First-principles data

We ran r²SCAN on Ni3P4S2 [No. 14] and found that its D_calc is 4.27 g/cm3, its formation energy with respect to competing phases is 14 meV per atom and its E_coh is 4.15 eV/atom.